* bixbyite-phase Y2O3(111) with a hydroxyl coverage of 3.1 bridging OH per nm², reaction OH* + MeOH → OMe* + H2O (surface group's replacement), in-plane supercell area of 1.94 nm²: HSE06-D3(BJ)//r2SCAN+rVV10 (remark: the product isn't quite the equation's) calculated thin-slab band gap including surface states after the reaction and removal of any gaseous product 4.67 eV, energy of the slab's highest occupied state with respect to vacuum after reaction and desorption of any gaseous byproduct -5.91 eV, E_LUMO of the reacted slab vs. vacuum (any gas-phase product removed) -1.24 eV
* bare Cu(111), C atom (bonded to 2 H and 2 C; one of 2 alike) of intact adsorbed (1,3-cyclohexadiene)(methylcyclopentadienyl)iridium, coverage 0.67 per nm²: r2SCAN+rVV10 (remark: partly dissociated, with a bond stretched by over 18%) shortest C–H bond 1.09 Å, d_max(C–H) 1.10 Å, shortest C-C bond distance 1.51 Å, longest C–C bond length 1.54 Å, Δz above the uppermost heavy atom of the adsorbate-free surface 4.9 Å
* zinc-blende AlP [F-43m], Sn on Al's site, charge +1: r2SCAN + T-matrix (remark: not checked against measurements; the defect's scattering is probably a little low; a charged defect's resonance can depend on the cell's size) lowest resonant phonon-scattering frequency, sharp or broad, from the scattering phase shifts 2.7 THz
* Mo [Im-3m], cleavage through a sheet of interstitial C in the (100) plane, 2.52 C per nm² or 1 per 4 primitive cells of the plane, neutral cell, cut between atomic planes 1.58 Å apart: r²SCAN (remark: not checked against measurements; r2SCAN probably overstates the clean faces' magnetism) E_seg per C atom (bulk → relaxed cleavage surface, negative values weaken cohesion) -2.54 eV, relative change in relaxed work of separation with respect to the pure crystal -15.0 %, relaxed work of separation W_sep (both surfaces combined) 5.78 J m⁻²
* glassy GeS2, one CO molecule: transition-state theory on r2SCAN on r2SCAN+rVV10 geometries (remark: not checked against measurements; a learned potential made the glass; uncertain by an order of magnitude or more; a real film may be far more permeable; in some cells the barrier is only a lower bound for its path, or one of the path's saddles is unconfirmed, so the barrier may be too low) lg P at 25 °C (permeability P in mol/(m·s·Pa), dilute permeant, median over 5 cells) -27.6, lg P at 200 °C (permeability P in mol/(m·s·Pa), dilute permeant, median over 5 cells) -22.9, lg P at 400 °C (permeability P in mol/(m·s·Pa), dilute permeant, median over 5 cells) -20.4
* substitutional Pd on one Si site 0.4 Å below the Si-terminated NbSi2(10-12) surface: rev-vdW-DF2 (remark: this method missed its lab check on pure metals) E_sub (Pd replacing Si, solid Pd and Si as references) 0.63 eV, segregation energy relative to the equivalent site 4.1 Å below the surface (negative if this site is favored) -0.76 eV
* (001)-oriented polar orthorhombic ZrO2 (space group Pca2_1) between short-circuited titanium-terminated TiN(111) electrodes, 8 cation planes thick, rock-salt TiN strained to fit the film, abrupt single-domain model, polarization counted from cubic fluorite, with 1/2 O added for each outermost cation at its top interface, polarized toward the top interface: spin-polarized r2SCAN+rVV10 on geometries relaxed without spin (remark: not checked against measurements; includes any change in the interface's reconstruction) energy of the oxidized interface relative to the stoichiometric one (uncorrected, referenced to O2 at 0 K) -5.82 eV per O added
* Ge in place of one Si atom 2.6 Å below the Si/Ti-terminated Ti5Si3(0001) surface: RPBE on rescaled rev-vdW-DF2 geometries (remark: the same calculation in rev-vdW-DF2 missed its lab check on pure metals; reference state: run without spin, though it may be magnetic) segregation energy relative to the equivalent site 5.1 Å below the surface (negative if this site is favored) 0.01 eV
* cubic Rh [No. 225], ledge along [1-12] on the (110)-oriented surface, no reconstruction, monolayer-high, from the (5 3 -1) vicinal surface with 4.4 Å wide terraces: LDA on rescaled PBEsol geometries (remark: rough, as it depends on the slab's thickness; such dipoles came out smaller than the few measured ones) step dipole per period along the edge (positive values lower the work function) -0.019 D
* amorphous indium gallium zinc oxide with an atomic ratio of In:Ga:Zn = 5:1:6, In atom (bonded to 5 O; 3.15 Å from the defect) at interstitial H (charge +1; as a hydroxyl; nearest metals In at 2.6 Å, In at 2.7 Å, In at 2.7 Å, Zn at 2.9 Å and Ga at 2.9 Å): LAK on r2SCAN geometries (remark: such values missed their lab check, which had only other elements; a learned potential made the glass; includes a lasting rearrangement of the glass) ¹¹⁵In quadrupolar coupling constant C_Q 109 MHz
* an extra S atom in amorphous Ta2N, in one cell, at the highest saddle of the easiest endless path, with nearby atoms Ta 2.35, Ta 2.40, Ta 2.41, Ta 2.44, Ta 2.60, N 2.68, Ta 2.68 Å away: r²SCAN (remark: a learned potential made the glass) Bader charge Q_B of sulfur -1.35 e, est. partial vol. of S 21.8 Å3, Δr_max over all host atoms (found for N) 1.74 Å
* diamond-cubic Ge, Au_{Ge} defect, at the measured lattice, charge 0, spin 1/2, about Cs symmetry, nucleus: Ge with 4 Ge at 2.43 to 2.46 Å, 4.73 Å from the atom with the most spin, mean of 2 alike: r2SCAN on HSE06 geometries (remark: sensitive to the k-mesh) net unpaired spin inside the atomic Voronoi polyhedron 0.018 electrons